Computed values

We ran HSE06@PBE on GaInPAs (space group P3m1) (+2.25% axial strain along [0001] at fixed cross-section) and found that its calculated Eg is 0.84 eV. We ran r2SCAN on TiHfSrBaO₆ (space group I4̄) and found that its calculated Eg is 2.98 eV.